DFT results

clean α-Al2O3(0001) surface, reaction SiMe3Cl → SiMe3* + Cl* (dissociative adsorption), 1.37 nm² surface cell; r²SCAN+rVV10; d(Si-O) of the new bond, product: 1.77 Å; d(Cl-Al) of the new bond, product: 2.14 Å
the gas-phase reaction TeMe(nPr) → TeMe + nPr; a collision-limit estimate on r²SCAN-D4//PBE0-D3(BJ) (remark: not checked against measurements; spin-orbit coupling is treated only roughly); upper limit of log10 k∞ (k∞ in s⁻¹) at 200 °C: -2.3; upper limit of log10 k∞ (k∞ in s⁻¹) at 300 °C: 1.4; upper limit of log10 k∞ (k∞ in s⁻¹) at 400 °C: 4.0
α-quartz SiO2, O–Hf defect pair (O(i)–Hf(Si)), defect charge of -2; DFT-r2SCAN; O Bader charge (one atom, 0.6 Å from the defect center): -1.47 e; Si Bader charge (one atom, 1.7 Å from the defect center): 3.23 e; O Bader charge (one atom, 1.9 Å from the defect center): -1.60 e; Si Bader charge (one atom, 2.3 Å from the defect center): 3.21 e; average partial charge from Bader analysis of 2 oxygen atoms 2.7 Å away from the defect center: -1.62 e; average partial charge from Bader analysis of 2 oxygen atoms 2.8 Å away from the defect center: -1.61 e
gaseous SnF4(thf)⁻, doublet, in loosely held pieces, anion of: tetrafluoro(tetrahydrofuran)tin; ωB97X-D3(BJ); Hirshfeld charge on Sn: 0.51 e; least positive Hirshfeld charge at a single F center: -0.38 e; most positive F net atomic charge by Hirshfeld partitioning: -0.33 e; Hirshfeld Nα − Nβ for the Sn atom: 0.61; lowest Hirshfeld spin population (Nα − Nβ) on one F atom: 0.04; highest Hirshfeld atomic spin density on any F atom: 0.15